DFT results

crystal  symmetry  method  electronic permittivity by r2SCAN  experimental value
CsScP2Se6  P312  DFT-r2SCAN  5.02  -
Be4B6O12S  P6_3mc  DFT-r2SCAN  2.80  -
ZrO2  P4_2/nmc  DFT-r2SCAN  5.07  electronic permittivity 4.9 (tetragonal, orientation average)
SiSe  Cmc2_1  DFT-r2SCAN  7.59  -